crystal & symmetry & functional & result & experiment \\
\hline
Cd5SSeTe3 & R3m & PET-OMat-S (machine-learned potential) & elastic constant C44 12.18 GPa; Poisson's ratio (Voigt–Reuss–Hill average) 0.336; polycrystalline longitudinal sound velocity 3.279 km/s; vt (polycrystal) 1.629 km/s; elastic-constant Debye temperature TD 169.8 K & - \\
Sc3RhAl3Si2 & P-62m & SevenNet-l3i5 (machine-learned potential) & elastic constant C44 56.21 GPa; Poisson's ratio (Voigt–Reuss–Hill average) 0.326; polycrystalline longitudinal sound velocity 6.475 km/s; vt (polycrystal) 3.289 km/s; elastic-constant Debye temperature TD 425.7 K & - \\
K3H2F & P-3m1 & PBEsol & elastic constant C44 14.56 GPa; Poisson's ratio (Voigt–Reuss–Hill average) 0.224; polycrystalline longitudinal sound velocity 4.469 km/s; vt (polycrystal) 2.665 km/s; elastic-constant Debye temperature TD 320.2 K & - \\
CoAg4Cu3 & P3m1 & MACE-MPA-0 (machine-learned potential) & elastic constant C44 27.95 GPa; Poisson's ratio (Voigt–Reuss–Hill average) 0.350 & - \\
BaMn2C2 & I4/mmm & SevenNet-0 (machine-learned potential) & elastic constant C44 14.83 GPa; Poisson's ratio (Voigt–Reuss–Hill average) 0.314; polycrystalline longitudinal sound velocity 4.248 km/s; vt (polycrystal) 2.210 km/s; elastic-constant Debye temperature TD 301.8 K & - \\
TiMn2Ga5 & I4/mmm & MACE-MPA-0 (machine-learned potential) & elastic constant C44 65.99 GPa; Poisson's ratio (Voigt–Reuss–Hill average) 0.273; polycrystalline longitudinal sound velocity 5.036 km/s; vt (polycrystal) 2.815 km/s; elastic-constant Debye temperature TD 382.4 K & - \\
NaAg2PS4 & I-42m & PET-OMat-S (machine-learned potential) & elastic constant C44 16.79 GPa; highest Γ-point phonon frequency of the simulation cell 490.5 cm^-1; Poisson's ratio (Voigt–Reuss–Hill average) 0.336; polycrystalline longitudinal sound velocity 4.146 km/s; vt (polycrystal) 2.060 km/s; elastic-constant Debye temperature TD 242.3 K & - \\
CsBiSSe & R3m & r2SCAN & elastic constant C44 23.25 GPa; Poisson's ratio (Voigt–Reuss–Hill average) 0.266; polycrystalline longitudinal sound velocity 3.349 km/s; vt (polycrystal) 1.891 km/s; elastic-constant Debye temperature TD 196.3 K & - \\
Ni & Fm-3m & PBEsol & elastic constant C44 148.0 GPa; maximum local spin moment 0.636 μB; Poisson's ratio (Voigt–Reuss–Hill average) 0.295; polycrystalline longitudinal sound velocity 6.293 km/s; vt (polycrystal) 3.391 km/s; elastic-constant Debye temperature TD 516.7 K & C44 124.7 GPa (cubic, single crystal, 298 K), ordered moment 0.6 μB (fcc, for Ni, 0 K, neutron diffraction), Poisson's ratio 0.31 (fcc, 298 K), longitudinal speed of sound 5700 m/s, or 5.7 km/s (293 K), transverse speed of sound 3080 m/s, or 3.08 km/s (fcc), Debye temperature 375 K (coarse-grained) \\
Sr8Ag & I4/mmm & MACE-MPA-0 (machine-learned potential) & elastic constant C44 12.23 GPa; Poisson's ratio (Voigt–Reuss–Hill average) 0.325 & - \\
IrCoGe2 & P4/mmm & PET-OMat-S (machine-learned potential) & elastic constant C44 16.81 GPa; Poisson's ratio (Voigt–Reuss–Hill average) 0.411; polycrystalline longitudinal sound velocity 4.050 km/s; vt (polycrystal) 1.571 km/s; elastic-constant Debye temperature TD 221.3 K & - \\
Mn3CoSi & P213 & PBEsol & elastic constant C44 128.7 GPa; maximum local spin moment 1.096 μB; Poisson's ratio (Voigt–Reuss–Hill average) 0.288; polycrystalline longitudinal sound velocity 7.316 km/s; vt (polycrystal) 3.991 km/s; elastic-constant Debye temperature TD 602.5 K & - \\